Simulation summary

[r²SCAN] Ca2MnN3 in C2/c: mean net atomic charge of Ca from Bader analysis = 1.49 e, mean net atomic charge of Mn from Bader analysis = 1.52 e, mean net atomic charge of N from Bader analysis = -1.50 e
[r2SCAN+rVV10] CuP4S3Br in P-1: average electron effective mass = 3.40 m_0
[r2SCAN+rVV10] HgCd3Cl8 in R-3m: me* in the ab plane = 0.48 m_0, effective electron mass in the c direction = 0.55 m_0
[r²SCAN] Ca2Pd4Sn3Sb in P-4m2: R(450 nm) = 37 %, R(550 nm) = 63 %, R(633 nm) = 68 %, R(650 nm) = 69 %
[r2SCAN+rVV10] RbTbSeS in R3m: atomic volume = 28.6 Å³ per atom
[r²SCAN] Fe14CoAl in Cmmm: Co atomic magnetic moment μ(Co) = 1.95 μB, Al atomic magnetic moment μ(Al) = -0.14 μB
[r²SCAN] Ti2MnNiPt2Ga2 in P-4m2: size of the Mn NMR quadrupolar coupling CQ = 7.65 MHz, maximum manganese nuclear quadrupole resonance (NQR) frequency = 2.29 MHz, zz component of the Ni electric-field-gradient tensor in its principal axis system = -1.15 ×10²¹ V/m², Ni quadrupolar asymmetry parameter ηQ = 0.34, size of the Ni NMR quadrupolar coupling CQ = 4.49 MHz, maximum nickel nuclear quadrupole resonance (NQR) frequency = 2.29 MHz
[r²SCAN] Y2Ga6Al in P-3m1: ρλ product along the least favorable axis = 25.3 ×10⁻¹⁶ Ω m²
[r²SCAN] Fr3MnH6 in Fm-3m: saturation magnetisation μ_0M_s = 0.22 T, Fermi-level spin polarization = 92 %
[r²SCAN] Y5GeSi2 in I4/mcm: dNN(Si–Si) = 2.76 Å, Y–Si nearest-neighbor distance = 2.93 Å, Y–Ge nearest-neighbor distance = 3.17 Å
[r2SCAN+rVV10] Cs3Sc2CrSe6 in C2/m: E_hull = 24 meV atom⁻¹, cohesive energy = 4.15 eV/atom, D_calc = 5.05 g/cc
[r²SCAN] Ag3Al5 in Amm2: CIE L* = 90, color coordinate a* = 1, colour coordinate b* = 1, chroma in the CIE L*a*b* colour space = 2